DFT results

Q: What does MACE-MPA-0 (machine-learned potential) give for Cr6GaGe (space group No. 200) (ε_biax = +2.4% in the (001) plane)?
A: The ΔE vs. the undeformed cell is 18.36 meV atom⁻¹ and the avg. in-plane stress (+ = tension) is 9.626 GPa.

Task: estimate the DFT (r2SCAN) result for Sc10FeRu (space group No. 2).
Answer: D(E) averaged from about 0.4 eV below to about 0.4 eV above E_F 1.038 states/eV per atom